DFT-PBE gives the (100) surface of WNb3Ta2C6 in C2/m (14.1 Å film) an E_vac − EF of 4.15 eV. vdW-DF-cx predicts that the (11-20) surface of ordered Zr0.5Ti0.5N in R-3m (9.3 Å film) has an E_vac − EF of 2.91 eV. DFT-PBE predicts that the (10-10) surface of HfOs2 in P63/mmc (4.5 Å film) has an E_vac − EF of 4.05 eV. r²SCAN+rVV10 gives the (100) surface of D0a Ni3Nb (6.3 Å film) an E_vac − EF of 4.82 eV. DFT-PBEsol gives the (11-20) surface of In2AuNi2 in P3m1 (8.6 Å film) an E_vac − EF of 4.52 eV. DFT (LDA) gives the (101) surface of iron hemiboride in I4/mcm (4.8 Å film) an E_vac − EF of 4.33 eV. Experimentally, Fe2B (I4/mcm) has a work function of 3.3 eV. vdW-DF gives the (110) surface of rock-salt TiN in Fm-3m (5.9 Å film) an E_vac − EF of 3.11 eV. Experiment gives TiN (Fm-3m) a work function of 3.9 eV (device electrode). vdW-DF-C09 gives the (11-20) surface of MgAl2 in P-3m1 (4.4 Å film) an E_vac − EF of 3.59 eV. DFT-PBEsol gives the (110) surface of RuCoAl2 in P4/mmm (8.2 Å film) an E_vac − EF of 4.86 eV. DFT-PBE predicts that a (110) film of LaAg2Mg (about 10 Å thick (on the ordered crystal's own axes), with Pb for the outermost La) has an E_vac − EF of 3.70 eV. DFT-r2SCAN gives a sheet of WSTe in R3m (4 layers) (remark: doubtful) an E_vac − EF of 5.85 eV. PBE+D3(BJ) predicts that a Hg-for-Ga substitution in a sheet of gallium monoselenide (under -1% of biaxial strain in its plane, 5.56% Hg) (remark: doubtful) has an E_vac − EF of 5.74 eV. revPBE predicts that the (001) surface of gold in Fm-3m (16.3 Å film) has an E_vac − EF of 4.91 eV. Experimentally, it has a work function of 5.47 eV (fcc, single crystal, (001) face). DFT-r2SCAN predicts that the (11-20) surface of NbZrC2 in R-3m (4.8 Å film) has an E_vac − EF of 3.66 eV. HSEsol gives the (001) surface of OsSbSe in P2_1/c (11.8 Å film) an E_vac − EF of 4.98 eV. DFT-PBEsol gives the (11-20) surface of WC-type niobium(III) nitride (7.4 Å film) an E_vac − EF of 4.14 eV. Experiment gives NbN (phase not stated) a work function of 3.92 eV.